N12 gives the (101) facet of Fe2Al (No. 139) (13.6 Å film) a work function of 3.7 eV.
HSE06 gives the (10-11) facet of Pd4Ag (No. 166) (9.5 Å film) a DOS within ~0.2 eV of E_F of 0.826 states/eV per atom.